Ru2SiGe3 (space group P3m1, #156) by TPSS => volume per atom 17 Å3/atom
barium aluminum niobate (Ba2AlNbO6) (space group Fm-3m, #225) by GGA-PBEsol => Voigt–Reuss–Hill shear modulus 103.8 GPa, polycrystalline Young's modulus (Hill) 259.6 GPa, elastic stiffness coefficient c11 274.2 GPa, elastic stiffness coefficient c12 122.8 GPa, elastic stiffness coefficient c44 128.2 GPa
Rb2NaP (space group P63/mmc, #194), +1.5% biaxial strain parallel to (0001) by HLE17 => theoretical lowest direct bandgap 0.889 eV
greenockite (cadmium sulphide), -1.5% uniaxial deformation along [1-100] by GGA-PBEsol => theoretical band-gap energy 1.0 eV [measured: unstrained CdS (greenockite, P63mc): band gap = 2.4 eV]
Hg3S2Se (space group C2/c) by rev-vdW-DF2 => heat of formation -0.2 eV per atom
MgVI4 (space group R-3m, #166), +1.2% uniaxial deformation along [11-20] by PET-OMat-S+D3(BJ) (machine-learned potential) => elastic strain energy 0.752 meV atom⁻¹, σ_uniaxial (tensile > 0) 0.612 GPa
Pd5InP (space group P4/mmm), on the lattice of Ni5InP by DFT-LDA => near-Fermi-level density of states (DOS, window half-width ≈ 0.2 eV) 0.103 states/eV per atom
GdCuOSe (space group P4/nmm, #129) by GGA-PBEsol (remark: without LO-TO splitting) => top zone-centre optical mode 496 cm⁻¹
Pb2Ge3Si3 (space group Amm2, #38) by r²SCAN => volume per atom 26 Å3/atom
Re9CN2 (space group P-62m, #189) by HSE => heat of formation -0.1 eV per atom
molybdenum triboride (MoB3) (space group C2/m, #12) by PET-OMat-S (machine-learned potential) => volume per atom 9 Å3/atom
TiPtS2Se2 (space group C2/m, #12) by HISS+SOC => theoretical band-gap energy 1.0 eV
AuGeAs2 (space group C2/m, #12), 10 GPa by HISS+SOC => near-Fermi-level density of states (DOS, window half-width ≈ 0.2 eV) 0.230 states/eV per atom, average Fermi velocity 11.24 10⁵ m/s
BaCaSn2O6 (space group Imm2, #44) by r2SCAN+D3(BJ) => theoretical lowest direct bandgap 2.589 eV
HfZr3Zn4 (space group Im-3m, #229) by GGA-PBEsol => volume per atom 18 Å3/atom
Ta3Nb2 (space group R-3m), on the lattice of Ta3Mo2 by SCAN => near-Fermi-level density of states (DOS, window half-width ≈ 0.2 eV) 1.222 states/eV per atom
Rb2AgAuSe2 (space group P-6m2, #187) by mBEEF => heat of formation -0.8 eV per atom
Ti2InGa (space group P4/mmm, #123) by optB86b-vdW => near-Fermi-level density of states (DOS, window half-width ≈ 0.2 eV) 0.765 states/eV per atom, average Fermi velocity 3.207 10⁵ m/s
Ti2GaAl3 (space group R-3m) by r²SCAN => volume per atom 16 Å3/atom
GaSi3C3N (space group Pm, #6) by HSE => theoretical band-gap energy 3.6 eV
Cd8S7O (space group P3m1, #156) by PET-MAD-S 1.6 (machine-learned potential) => volume per atom 24 Å3/atom
D019 Ni3In, -0.8% uniaxial deformation along [1-100] by rev-vdW-DF2 => near-Fermi-level density of states (DOS, window half-width ≈ 0.2 eV) 1.120 states/eV per atom, near-EF spin polarization -40.04 %, maximum site-projected spin moment 0.187 μ_B
Ge5S4Te (space group I-4m2, #119) by GGA-PBEsol (remark: without LO-TO splitting) => top zone-centre optical mode 208 cm⁻¹
MgHg2Pb2S5 (space group Imm2, #44) by PET-OMAD-S (machine-learned potential) (remark: without LO-TO splitting) => top zone-centre optical mode 343 cm⁻¹